Computed values

## L10 iron palladium
DFT-r2SCAN results
theoretical bandgap energy: 0.00 eV

## PtI2Br (space group C2/c), +1% biaxial strain in the (001) plane
DFT-HSE06 results
average volume per atom: 36.6 Å³/atom